| Formula | Theory | Longitudinal zero-field splitting [MHz] | non-axial zero-field splitting parameter E [MHz] | ¹³C isotropic hyperfine constant a at the C1 site [MHz] | Electron–nuclear dipolar coupling b for the ¹³C nucleus at C1 [MHz] |
|---|---|---|---|---|---|
| ClV⁺ in 3C-SiC with side Sn and back Ge at (+0.6, +0.2, 0)% strain | PBE (216 sites) | 958.8 | 11.4 | 83.2 | 19.9 |